At the r2SCAN level, PrC3O6H3 (space group R3m) shows a largest spin moment on one atom of 1.835 μB.

At the SCAN+rVV10 level, the (001) surface of MgLa2 (space group Cmcm) (5.7 Å film) (remark: doubtful: it includes the strain energy of another functional's geometry) shows a surface energy of 0.84 J/m2.

At the optPBE-vdW level, a (110) film of Al$_3$AuRu$_2$ (about 11 Å thick (on the ordered crystal's own axes), with Mg for the outermost Al) shows a work function of 4.28 eV.

According to SG4, a Te atom occupying a Se lattice site ($\mathrm{Te_{Se}}$) (site 2 of 2) in IrLa$_6$P$_2$Se$_3$ (space group P$\bar{1}$) (1 in 9) has a substitution energy of 0.98 eV.

According to SevenNet-0 (machine-learned potential), the LaNb$_2$O$_6$(1 1 0) surface (space group C2/m) (11.0 Å film) has a surface energy of 0.46 J/m2.

At the r2SCAN+D3(BJ) level, a sheet of CaI$_6$Sr$_2$ (space group C2/m) (1 layer) shows an ionization energy of 7.15 eV.

At the r2SCAN+rVV10 level, LiMgCl2Br (space group P21/m) shows a mean electron effective mass of 0.38 m_e.

At the LDA level, the (11-20) surface of PtSeTe (space group P3m1) (5.9 Å film) shows a density of states within about 0.2 eV of the Fermi level of 0.370 states/eV per atom.